Computed values

At the HSE06 level, Ca24Hf3NbO32 in P4/mmm, No. 123 shows a theoretical band gap of 1.77 eV.
According to r2SCAN, the (001) facet of Sc2Ti3Si4 in P2_1/c, No. 14 has a vacuum work function of 3.67 eV.
According to r2SCAN+rVV10, the (110) facet of AgCd2InS4 in Pmn2_1, No. 31 has an E_vac − E_VBM (semilocal DFT) of 6.03 eV and an electron affinity E_ea calculated with a semilocal XC functional of 4.75 eV.
At the r2SCAN level, TaCo2B4 in Immm, No. 71 shows a total magnetic moment per atom of 0.00 μ_B/atom.
According to r2SCAN, Cu2Cr3TaS8 in R-3m has a total magnetic moment per atom of 0.00 μ_B/atom.
At the r2SCAN level, Heusler Co2MnSb in Fm-3m shows a total magnetic moment per atom of 1.50 μ_B/atom.
At the r2SCAN level, interstitial Al in Ta6CN2 in P-31m shows a binding energy (BE) of one additional Al atom of -5.83 eV, a voltage for inserting one aluminum atom of -1.94 V, a partial atomic volume of a single added Al atom of 13.2 Å3 and a Δμ_tot of the cell upon incorporation of a single Al atom of 0.00 Bohr magnetons.
At the HSE06 level, DyBiSe3 in R3m (remark: 4f levels left out) shows a theoretical lowest direct bandgap of 1.58 eV.